crystal; system; functional; remark; E_f(Cl_Mo) vs. HCl(g) − 0.5 H2(g) and solid Mo [eV]; energy of the impurity at this site relative to the same kind of site 4.0 Å deep (negative means more stable here) [eV]
Cl-doped stepped Mo(321) (one dopant atom on the Mo site 0.7 Å below the surface); relaxed Cl position: off-site; r²SCAN+rVV10 on rescaled rev-vdW-DF2 geometries; "the same calculation in rev-vdW-DF2 missed its lab check on pure metals; run without spin, though it may be magnetic; metastable, as the impurity lies lower away from the site"; -0.81; -4.91